At the SOGGA level, the Ti-Nb-Pt compound Ti3Nb3Pt2 [R32] shows a DOS near E_F (about ±0.4 eV) of 0.739 states/eV per atom.
At the HSE12s level, Ir4SeO7 [R-3] (close pair) shows a DOS near E_F (about ±0.4 eV) of 0.496 states/eV per atom.
At the DFT (LDA) level, the La-Ir-Al compound LaIrAl6 [P4/mmm] shows a DOS near E_F (about ±0.4 eV) of 0.337 states/eV per atom.
According to WC, the Hf-Zn-Ga compound Hf3ZnGa3 [C2/m] has a DOS near E_F (about ±0.4 eV) of 0.502 states/eV per atom.
At the HSEsol level, substitutional Ta on the Sn site (Ta_Sn) in Ir-Sn compound IrSn [P-3m1] (1 in 18) shows a DOS near E_F (about ±0.4 eV) of 0.278 states/eV per atom.
According to r2SCAN+SOC, Zr substituting for Hf (10-fold site) in Hf4Ni3P8 [P-4m2] (25% Zr) has a DOS near E_F (about ±0.4 eV) of 0.391 states/eV per atom.
At the HSE03 level, substitutional Ge on the Ga site (Ge_Ga) (5-fold site) in La-Zn-Ga compound LaZnGa3 [I4mm] (1 in 15) shows a DOS near E_F (about ±0.4 eV) of 0.243 states/eV per atom.
At the HSE12s level, Sr substituting for Y in ThSi2-type YSi2 [I41/amd] (1 in 10) shows a DOS near E_F (about ±0.4 eV) of 0.368 states/eV per atom.
According to DFT-PBEsol, the Ca-Pt-Au-Sn compound Ca2Pt4AuSn3 [C222] has a DOS near E_F (about ±0.4 eV) of 0.414 states/eV per atom.
According to r2SCAN+SOC, a neutral Al monovacancy (V_Al) (site 3 of 3) in Ti-Rh-Al compound TiRh4Al5 [P4/mmm] (40-atom cell) has a DOS near E_F (about ±0.4 eV) of 0.368 states/eV per atom.
According to rev-vdW-DF2, a neutral In vacancy in IrInO4 [P2/c] (24-atom cell) has a DOS near E_F (about ±0.4 eV) of 0.626 states/eV per atom.
According to r2SCAN+rVV10, a neutral Ti-on-vanadium antisite defect (Ti_V) in hafnium titanium vanadium sulfide (Hf2TiV2S10) [P-3m1] (45-atom cell) has a DOS near E_F (about ±0.4 eV) of 0.286 states/eV per atom, a spin polarisation near the Fermi level of 77.23 %, a total spin moment per cell of 5.026 μ_B and a maximum local spin moment of 1.272 μ_B.
At the DFT-PBEsol level, a neutral Sb-on-Hf antisite defect (Sb_Hf) (15-fold site) in hafnium platinum antimonide (Hf10PtSb5) [C2] (32-atom cell) shows a DOS near E_F (about ±0.4 eV) of 0.652 states/eV per atom.
At the DFT-PBEsol level, Sr substituting for U in UIr2Si2 [I4/mmm] (1 in 6) shows a DOS near E_F (about ±0.4 eV) of 1.248 states/eV per atom, a spin polarisation near the Fermi level of 10.68 %, a total spin moment per cell of 2.34 μ_B and a maximum local spin moment of 1.719 μ_B.
At the optB88-vdW level, a neutral Cu vacancy (site 4 of 5) in LaCu10In [Pmmm] (24-atom cell) shows a DOS near E_F (about ±0.4 eV) of 0.413 states/eV per atom.
At the DFT-HSE06 level, a neutral Y monovacancy (V_Y) (next to 1 Ga, 7 In and 6 Y) in Y-In-Ga compound Y6In5Ga [C2/m] (36-atom cell) shows a DOS near E_F (about ±0.4 eV) of 0.455 states/eV per atom.